DFT results

Calculations on kagome Fe3Sn2 [R-3m] with DFT-r2SCAN yield a compression modulus of 81 GPa.
With DFT-r2SCAN, we obtain for the (0001) surface of ScNi4As2 [R-3m] (no spin) a γ_surf of 1.28 J m⁻².
With evGW0, we obtain for Ba2GaTaO6 [Fm-3m] a calculated bandgap energy of 6.22 eV.
Calculations on TiMnO4 [P4/m] with r2SCAN+U yield an atomic volume of 12.1 Å^3/atom.
With DFT-r2SCAN, we obtain for Ta36Si17C18Sb [P-6m2] a mass density of 12.22 g/cm^3, an atomization energy per atom of 7.57 eV per atom and a Fermi-level density of states of 0.30 per eV per atom.
Calculations on TaCr11Ca12O48 [C222] with r2SCANh yield an atomic volume of 13.7 Å^3/atom.
With DFT-r2SCAN, we obtain for Ga3Pd4La2 [Cmce] a net magnetization of 0.00 μB per atom.
Calculations on Pt3BaO6 [Cmmm] with DFT-r2SCAN yield a net magnetization of 0.00 μB per atom.
With DFT-HSE06, we obtain for NaMgAlB26C6N20 [P3] a calculated smallest valence-to-conduction band separation at the same k-point of 0.08 eV.
Calculations on the N_{O} defect in GaScCu2O4 [C2/c] with the study of a defect (r2SCAN, along one configuration coordinate) yield an acceptor emission bandwidth at RT of 0.44 eV and a Huang-Rhys factor of the defect of 7.2.
With RPBE, we obtain for a (123) slab of Ga6Co5Mn [Immm] an Ead of Cl using RPBE of -0.83 eV.
With DFT-HSE06, we obtain for BeZnSe2 [P-4m2] a calculated smallest valence-to-conduction band separation at the same k-point of 3.57 eV and a calculated band gap with SOC of 3.40 eV.
With DFT-r2SCAN, we obtain for TaNb2Re3 [P-3m1] a G of 147 GPa and a Young's modulus of 376 GPa.
Calculations on a (10-1) slab of ZnSr2O3 [C2/c] with DFT-r2SCAN yield an ionization potential of 3.90 eV.
Calculations on a (110) slab of Hf3ThBa4O12 [P4/mnc] with DFT-r2SCAN yield a γ_surf of 1.15 J m⁻².
With DFT-r2SCAN, we obtain for W3TaC4 [P-6m2] a G of 248 GPa and a Young's modulus of 611 GPa.